* monoclinic AgBiO3 [#12]: SevenNet-0 (machine-learned potential) highest zone-center phonon frequency of the computed cell 482.9 1/cm
* trigonal TlCdInBr6 [#149]: r2SCAN ΔEf -1.1 eV/atom
* orthorhombic SnPb2SiO8 [#65]: LDA ΔEf -1.7 eV/atom
* orthorhombic BaMg2O3 [#71], -0.75% biaxial strain in the (010) plane: r2SCAN mean atomic volume 13 Å³/atom
* Ba2Sr3Pd [Immm], -1.6% biaxial strain in the (001) plane: r2SCAN largest Ba–ligand distance in the first coordination shell 4.861 Å, out-of-plane strain ε⊥ for the (001) orientation 1.139 %
* tetragonal BeCdGe2As4 [#82]: HISS mean atomic volume 22 Å³/atom
* FeIr5 [Cmmm]: r2SCAN largest Fe–ligand distance in the first coordination shell 2.711 Å
* rhombohedral TlVF6 [#166]: GW (G0W0 from r2SCAN) calculated band gap 6.2 eV